DFT results

In2NiSc6 [P-62m, No. 189] by r²SCAN => 11 component of the elastic stiffness tensor in Voigt notation 120 GPa, 12 component of the elastic stiffness tensor in Voigt notation 54.5 GPa, 13 component of the elastic stiffness tensor in Voigt notation 48.1 GPa, 33 component of the elastic stiffness tensor in Voigt notation 114 GPa, 44 component of the elastic stiffness tensor in Voigt notation 49.6 GPa
Ni6CaB4 [P-3m1, No. 164] by r²SCAN => modulus of the nickel nuclear quadrupole coupling e²Qq/h 6.76 MHz, Ni NQR frequency ν_NQR (highest line) 3.67 MHz
PdCo [Pmma, No. 51] by r²SCAN => g(EF) 0.64 per eV per atom
Pd2Bi2Te [Cmc21] by r²SCAN => unscreened Drude ħω_p 3.69 eV, minimum unscreened plasma energy over polarizations 2.56 eV, energy of the lowest-lying plasmon 15.61 eV, −ε′/ε″ (633 nm) 0.38, solar absorptance at zero transmittance 34 %, daylight transmittance of a 10 nm film 20 %
Zr2YLa [P4mm, No. 99] by r²SCAN => average QTAIM atomic volume of La 32.4 Å^3, average QTAIM atomic volume of Y 25.5 Å^3, average QTAIM atomic volume of Zr 30.0 Å^3
GaNi9Zr2 [P4/mmm, No. 123] by r²SCAN => hyperbolic bandwidth 0.00 eV, average imaginary part of the interband relative permittivity (800–2500 nm) 38
Ba2AmTaO6 [R-3] by r²SCAN => electron effective mass in the ab plane 4.3 m₀, electron effective mass along [001] 4.9 m₀
Ni3LaB [Imma, No. 74] by r²SCAN => E_f -0.43 eV per atom
GaPO2S2 [C2, No. 5] by HSE06 => theoretical direct band gap 4.45 eV, theoretical band gap with SOC 4.23 eV
RaZnCO3F2 [P6_3/m, No. 176] by r2SCAN shifted to the HSE06 gap => long-wavelength refractive index 1.65, high-frequency relative permittivity 2.73, refractive index at a wavelength of 589 nm 1.66, static electronic birefringence 0.091, Δn(589 nm) 0.096, reciprocal dispersive power 76
Al2Cu2PdFeTi2 [P-4m2, No. 115] by r²SCAN => V/N 13.7 Å3/atom
ErBi [Fm-3m] by r2SCAN+rVV10 => absorption cross section per unit volume of a small sphere in water from 400 to 700 nm 11 μm²/μm³, absorption cross section per unit volume of a small sphere in water from 700 to 1350 nm 3.8 μm²/μm³
lead manganite [C2/c, No. 15] by r2SCAN+U shifted to the HSE06 gap => long-wavelength refractive index 2.81, high-frequency relative permittivity 7.92, refractive index at a wavelength of 589 nm 3.18, static electronic birefringence 0.150, Δn(589 nm) 0.317, direct absorption onset at α = 1 μm⁻¹ 2.31 eV
SrCaLaSbO6 [Pc] by r²SCAN => zz component of the Sb electric-field-gradient tensor in its principal axis system -1.77 ×10²¹ V/m², ηQ(Sb) 0.65, modulus of the antimony nuclear quadrupole coupling e²Qq/h 23.2 MHz, Sb NQR frequency ν_NQR (highest line) 6.50 MHz
W3CrLi4O12 [P1, No. 1] by HSE06 => magnitude of the largest Cr magnetic moment within atomic spheres 2.42 μB, magnitude of the largest W magnetic moment within atomic spheres 0.35 μB
Be12Au [I4/mmm, No. 139] by r²SCAN => g(EF) 0.23 per eV per atom